First-principles data

formula  symmetry  system  method  remark  net spin moment of the cell [μB]  largest spin moment on one atom [μB]
orthorhombic Al5P2As2Sb  Imm2  Si atom occupying a P lattice site (Si_P) (site 1 of 2), 1 out of 6  r2SCAN meta-GGA  doubtful: the moment doesn't fit the electron count, so bands are partly filled on this k-mesh  0.500  0.065
Pb2Ir2O7 pyrochlore  -  neutral vacancy on the Ir sublattice (V_Ir), 44-atom simulation cell  DFT-LDA  doubtful: the moment doesn't fit the electron count, so bands are partly filled on this k-mesh  2.592  0.346
monoclinic La2SrS2Se2  Cc  P atom occupying a S lattice site (P_S) (site 1 of 2), 25% P substitution  PBE+D3(BJ)  doubtful  0.500  0.262
monoclinic MnPS3  C2/m  Ge atom occupying a Mn lattice site (Ge_Mn), 1 out of 6  rev-vdW-DF2  -  5.001  4.173
tetragonal NaBH4  P42/nmc  neutral vacancy on the H sublattice (V_H), 24-atom simulation cell  AM05  -  1  0.321
monoclinic gallium aluminum phosphide GaAl5P6  Cm  neutral vacancy on the Al sublattice (V_Al) (site 3 of 5), 36-atom simulation cell  r2SCAN meta-GGA  -  3  0.297
trigonal ZrHfS3Se  P3m1  P atom occupying a S lattice site (P_S) (site 1 of 3), 1 out of 12  DFT (PBE)  doubtful  0.000  0.000
matlockite-type BaFCl  -  neutral vacancy on the F sublattice (V_F), 24-atom simulation cell  DFT (PBE)  -  1  0.027
hexagonal WSSe  P-6m2  Bi atom occupying a Se lattice site (Bi_Se) (site 2 of 2), 1 out of 16  PBE+D3(BJ)  doubtful: the moment doesn't fit the electron count, so bands are partly filled on this k-mesh  0.750  0.085
monoclinic gallium aluminum antimonide Ga4AlSb5  Cm  neutral Sb-on-Ga antisite (Sb_Ga) (site 3 of 4), 30-atom simulation cell  DFT (PBE)  doubtful  0.445  0.042
Mo3VS8  P-6m2  Br substituting for S (site 2 of 4), 12.5% Br  PBE+D3(BJ)  -  0.000  0.000
tetragonal silver indium gallium telluride Ag2InGaTe4  I-4  Sn atom occupying a Ga lattice site (Sn_Ga), 1 out of 5  DFT (PBE)  doubtful  0.247  0.032